MACE-MPA-0 (machine-learned potential) gives cubic Ag4 Pd1 Sc1 (space group F$\bar{4}$3m) a shear modulus (Hill average) of 11.25 GPa, a Young's modulus (Hill average) of 32.44 GPa, an elastic constant C11 of 131.9 GPa, an elastic constant C12 of 75.33 GPa, an elastic constant C44 of 5.38 GPa and a Poisson's ratio (Hill average) of 0.443.